| Compound | Space group | Case | Theory | Remark | Result |
|---|---|---|---|---|---|
| hcp elemental iron | P6_3/mmc | (11-20) face, 7.3-Å-thick slab | DFT (PBEsol) | doubtful | average nearest-neighbor distance 2.334 Å; slab thickness d between the centres of the outermost atoms 5.905 Å; shortest interatomic distance 2.332 Å |
| strontium hafnium ruthenium germanide (SrHfRu2Ge2) | Pmn2_1 | (1 0 0) face, 4.4-Å-thick slab | DFT (PBE) | - | average nearest-neighbor distance 2.552 Å; slab thickness d between the centres of the outermost atoms 3.519 Å; shortest interatomic distance 2.394 Å |
| hafnium titanium carbide (HfTiC) | Cmmm | (1 0 0) face, 10.6-Å-thick slab | DFT (PBE) | - | average nearest-neighbor distance 2.162 Å; slab thickness d between the centres of the outermost atoms 9.654 Å; shortest interatomic distance 2.056 Å |
| ordered BiSbSe0.5Te2.5 | Pm | 2D sheet, layer count 1 | r²SCAN+D3(BJ) | - | average nearest-neighbor distance 2.939 Å; separation of the outermost nuclei along the surface normal 7.567 Å; a 4.281 Å; b 7.415 Å |
| In4GaSb5 | R3m | (11-20) surface, 7.0 Å film | DFT (PBE) | - | average nearest-neighbor distance 2.813 Å; slab thickness d between the centres of the outermost atoms 5.262 Å; shortest interatomic distance 2.666 Å |
| ordered Al0.5Ga0.5P | P3m1 | (11-20) face, 9.7-Å-thick slab | DFT (PBE) | - | average nearest-neighbor distance 2.351 Å; slab thickness d between the centres of the outermost atoms 8.108 Å; shortest interatomic distance 2.307 Å |
| aluminium | - | (0 0 1) face, 10.1-Å-thick slab | DFT (PBE) | - | average nearest-neighbor distance 2.852 Å; slab thickness d between the centres of the outermost atoms 8.136 Å; shortest interatomic distance 2.849 Å |
| In2PSb | R-3m | (11-20) surface, 6.0 Å film | DFT (PBE) | - | average nearest-neighbor distance 2.754 Å; slab thickness d between the centres of the outermost atoms 4.139 Å; shortest interatomic distance 2.627 Å |
| magnesium antimonide (MgSb2) | P2_1/m | (0 1 0) face, 10.1-Å-thick slab | DFT (PBEsol) | - | average nearest-neighbor distance 2.885 Å; slab thickness d between the centres of the outermost atoms 8.736 Å; shortest interatomic distance 2.852 Å |
| aluminium arsenide | - | (1 1 0) face, 16.2-Å-thick slab | DFT (PBE) | - | average nearest-neighbor distance 2.468 Å; slab thickness d between the centres of the outermost atoms 14.65 Å; shortest interatomic distance 2.446 Å |
| RbCuTe | P4/nmm | (100) surface, 11.8 Å film | DFT (PBE) | - | average nearest-neighbor distance 2.885 Å; slab thickness d between the centres of the outermost atoms 10.07 Å; shortest interatomic distance 2.601 Å |
| ordered Ga0.5Al0.5P0.5Sb0.5 | R3m | (11-20) face, 8.2-Å-thick slab | DFT (PBEsol) | - | average nearest-neighbor distance 2.437 Å; slab thickness d between the centres of the outermost atoms 7.110 Å; shortest interatomic distance 2.322 Å |